| crystal | symmetry | system | theory | remark | result |
|---|---|---|---|---|---|
| Ti₃S₅Se | P3m1, No. 156 | - | r²SCAN+D3(BJ) | doubtful: the gap is so narrow that the bands may be crossed or inverted | calculated band gap 0.0 eV |
| Ti4Co3IrBi4 | P-43m | - | PET-OMat-S (machine-learned potential) | - | shear modulus (Hill average) 54.26 GPa; Young's modulus (Hill average) 142.3 GPa; elastic constant C11 216.0 GPa; elastic constant C12 80.36 GPa; elastic constant C44 46.72 GPa; Poisson's ratio (Hill average) 0.311 |
| Na2HfCl4Br2 | C2/m | - | DFT (PBEsol) | doubtful | mean electron effective mass 2.09 m_e |
| Ni₄Au₂Ag₃ | C2/m, No. 12 | - | r2SCAN meta-GGA | - | formation energy 0.2 eV/atom |
| CeCO | C2/m, No. 12 | - | DFT (PBEsol) | - | mean distance from the Ce site to its 4 nearest neighbours 2.335 Å |
| ZnPb₄SSe₄ | I4/m, No. 87 | - | r2SCAN meta-GGA | - | volume 27 Å³/atom |
| GaAl₂Sb₃ | P6₃mc, No. 186 | - | MS-B86bl | - | volume 30 Å³/atom |
| Ga₂Al₄P₅As | Cm, No. 8 | - | DFT (PBEsol) | - | formation energy -0.5 eV/atom |
| Ti₃CrCN | Amm2, No. 38 | up-up-down spin configuration | r2SCAN meta-GGA | - | net magnetic moment 0.0 μB/atom |
| Ti₆Si₂BC | C2/m, No. 12 | biaxial ε∥ = -1%, (001) plane | TM | - | density of states within about 0.2 eV of the Fermi level 0.644 states/eV per atom |
| Mg2SnCdTe4 | C2/m | - | PET-MAD-S 1.6 (machine-learned potential) | without LO-TO splitting | highest zone-center phonon frequency 203 cm-1 |
| TiNiGe half-Heusler | - | - | HSEsol | - | mean electron effective mass 0.63 m_e |
| BaCa₂Sn | Cmcm, No. 63 | - | DFT (PBEsol) | - | formation energy -0.5 eV/atom |
| GeSi5 | P3m1 | -1.2% uniaxial strain along [11-20] | r2SCAN meta-GGA | - | energy relative to the unstrained cell 1.704 meV/atom; uniaxial stress, positive in tension -2.199 GPa |
| CeRhCoSnSi | Imm2, No. 44 | - | DFT (PBEsol) | - | density 8.377 g/cm³; mean distance to the nearest neighbour 2.497 Å; lattice constant a 4.040 Å; lattice constant b 4.107 Å; lattice constant c 10.72 Å; mean distance from the Ce site to its 22 nearest neighbours 3.490 Å |
| La₂SiO₅ | C2/c, No. 15 | biaxial ε∥ = +1.5%, (001) plane | PET-OMat-S (machine-learned potential) | - | volume 17 Å³/atom |
| MnGa | I4̄m2, No. 119 | - | SevenNet-0 (machine-learned potential) | not the ground state | volume 15 Å³/atom |
| AgGaSeTe | R3m | - | rVV10 | - | density of states within about 0.2 eV of the Fermi level 0.734 states/eV per atom |
| B₂AsSb | Aem2, No. 39 | - | PBE0 | - | calculated band gap 2.2 eV |
| PdSn3P4 | I-42m | - | PBEsol+DMFT | - | largest lasting moment of a d shell in the paramagnet 0.000 μB; largest instantaneous moment of a d shell 0.713 μB; mass enhancement of the quasiparticles 1.012 |
| MgCdHg2Te4 | R3m | - | DFT (PBEsol) | doubtful: the gap is so narrow that the bands may be inverted | mean electron effective mass 0.02 m_e |
| CoPd₄Ni₂Cu | P4mm, No. 99 | biaxial ε∥ = -1%, (001) plane | SevenNet-0 (machine-learned potential) | - | energy relative to the unstrained cell 0.831 meV/atom; mean in-plane stress, positive in tension -1.014 GPa |
| ScFeC₂ | Amm2, No. 38 | - | HSE06 hybrid DFT | doubtful: it includes the strain energy of another functional's geometry | formation energy -0.1 eV/atom |
| WMn2B4 | Immm | +1.5% biaxial strain in the (010) plane | DFT (PBEsol) | - | density of states within about 0.2 eV of the Fermi level 0.337 states/eV per atom; spin polarisation near the Fermi level -33.18 %; largest spin moment on one atom 1.732 μB; energy relative to the unstrained cell 7.128 meV/atom; mean in-plane stress, positive in tension 9.154 GPa |